Within SevenNet-0 (machine-learned potential), Sc2SnN (R-3m) is found to have a formation energy of -1.32 eV per atom.
Sc3Cu3SiGe2 (P-62m) was studied in optPBE-vdW, where its formation energy equals -0.65 eV per atom.
Au1 Pd5 Ta4 (Cmmm, orthorhombic) was studied in r²SCAN, where its formation energy equals -0.27 eV per atom.
Within PBEsol, Mg1 Pb2 S3 (P3m1, trigonal) is found to have a formation energy of -0.68 eV per atom.
Cs4Au2SbP (Amm2) was studied in LAK, where its formation energy equals -0.66 eV per atom.
Within r2SCAN+D3(BJ)-ATM, Al2 In3 P5 (R3m, rhombohedral) (remark: doubtful: it includes the strain energy of another functional's geometry) is found to have a formation energy of -0.48 eV per atom.
Within PET-OMat-S (machine-learned potential), B2 Lu1 Rh1 Ru2 (Cmmm, orthorhombic) is found to have a formation energy of -0.56 eV per atom.
Al1 As1 Ga2 S2 Se1 (Cm, monoclinic) was studied in PBEsol, where its formation energy equals -0.62 eV per atom.
Within optB88-vdW, Ca1 Se5 Zn4 (I-4m2, tetragonal) (remark: doubtful: it includes the strain energy of another functional's geometry) is found to have a formation energy of -0.90 eV per atom.
Within HSE06, Al1 Sc1 Zr2 (P4mm, tetragonal) (remark: doubtful: it includes the strain energy of another functional's geometry) is found to have a formation energy of -0.24 eV per atom.
Within LDA, TiNi5P (P4/mmm) (remark: doubtful: it includes the strain energy of another functional's geometry) is found to have a formation energy of -0.54 eV per atom.
SrAg2Al3 (P6/mmm) was studied in PET-OMAD-S (machine-learned potential), where its formation energy equals -0.29 eV per atom.
Within LAK, Ta3Mo2Co (P4/mmm) (remark: doubtful: it includes the strain energy of another functional's geometry) is found to have a formation energy of -0.06 eV per atom.
Al1 Ir2 V1 Y1 (I-4m2, tetragonal) was studied in PBEsol, where its formation energy equals -0.69 eV per atom.
H4 Pd1 Rb2 (P4_2/mnm, tetragonal) was studied in optB86b-vdW, where its formation energy equals -0.30 eV per atom.
Within PBEsol, Ga2AlN2P (Cm) is found to have a formation energy of -0.59 eV per atom.